Calculated properties

NiGe(BO3)2 (R-3, rhombohedral) was studied in r²SCAN+U, where its shear modulus equals 111 GPa and its Young's modulus equals 281 GPa.

NaCl-type cerium monoantimonide was studied in r2SCAN, where its shear modulus equals 33.2 GPa and its Young's modulus equals 82 GPa.

Ca5Al2 (Ibam, orthorhombic) was studied in r2SCAN, where its shear modulus equals 19 GPa and its Young's modulus equals 47 GPa.

Pt9In2Bi (P4/mmm, tetragonal) was studied in r2SCAN, where its shear modulus equals 59 GPa and its Young's modulus equals 162 GPa.

Within r²SCAN+rVV10, InSnF3 (Cm, monoclinic) is found to have a shear modulus of 8 GPa and a Young's modulus of 19 GPa.

Ta3Mn7FeAl (P3m1, trigonal) was studied in r2SCAN, where its shear modulus equals 96 GPa and its Young's modulus equals 225 GPa.

Within r2SCAN, SrCaSn (Pnma, orthorhombic) is found to have a shear modulus of 22 GPa and a Young's modulus of 53 GPa.

CaY3Rh8 (R3m, rhombohedral) was studied in r2SCAN, where its shear modulus equals 64 GPa and its Young's modulus equals 169 GPa.

Within r2SCAN, Ti4H5 (P-42m, tetragonal) is found to have a shear modulus of 44 GPa and a Young's modulus of 118 GPa.

Within r2SCAN, Nb5Ge4 (Pnma, orthorhombic) is found to have a shear modulus of 73 GPa and a Young's modulus of 192 GPa.

Measurements on MgSiO3 (Pnma) find a shear modulus of 184 GPa (perovskite, isotropic aggregate value). Measurements on MgSiO3 (phase not stated) find a Young's modulus of 90 GPa (ceramic). magnesium metasilicate perovskite was studied in r2SCAN, where its shear modulus equals 177 GPa and its Young's modulus equals 432 GPa.

Li2SnV3O8 (Cc, monoclinic) was studied in r²SCAN+U+rVV10, where its shear modulus equals 71 GPa and its Young's modulus equals 184 GPa.